* Ti₆TaAlC₄ [P6̄m2], neutral C vacancy (site 2 of 2), 48-atom cell, from the pure elements: vdW-DF-C09 (remark: doubtful: it includes the strain energy of another functional's geometry) formation energy E_f 2.37 eV
* zinc telluride [F4̄3m], Hf at the Zn position, 6.25% Hf: r²SCAN net spin magnetization integrated over the cell 2 μB, maximum spin magnetic moment on a single atom 1.013 μB
* KCuTe(112̄0) surface [P6₃/mmc], 11.0 Å film: HSE mean NN distance 2.788 Å, geometric slab thickness excluding atomic radii 9.277 Å, minimum interatomic distance 2.436 Å
* TaNb₃Ir₅ [Imm2]: MACE-MPA-0 (machine-learned potential) B_0 270 GPa
* TaAl₇ [Fm3̄m], neutral Al vacancy (next to 12 Al), 64-atom cell, Al-rich: MACE-MPA-0 (machine-learned potential) formation energy E_f -0.34 eV
* corundum-type V2O3 [R-3c], (11-20) surface, 7.2 Å film: r²SCAN (remark: doubtful) work function 4.32 eV [experimental value: V2O3 (R-3c): work function = 4.9 eV (photoemission spectroscopy)]
* Sc₂Cu₂Sn(110) surface [Cmmm], 11.8 Å film: GGA-PBEsol specific surface energy 1.63 J m⁻²
* Mn₂Fe₃Ni₂ [C2/m]: HSE (remark: not the ground state; doubtful: it includes the strain energy of another functional's geometry) E_form 0.45 eV per atom